r2SCAN+rVV10 gives LaRb₂CsCl₆ (R3) a hole effective mass in the ab plane of 25 mₑ and a hole eff. mass (c direction) of 28 mₑ.
DFT-r2SCAN predicts that AlIrNiZr (F4̄3m) has an n-type DOS effective mass of 2.7 mₑ, a N_c at 300 K of 1.1e+20 cm⁻³, a gap to the next-higher conduction band in the same spin channel of 0.44 eV, a hole mass of 0.43 mₑ, a DOS effective mass m*_DOS (holes) of 2.9 mₑ and an effective density of states in the valence band at 300 K of 1.2e+20 cm⁻³.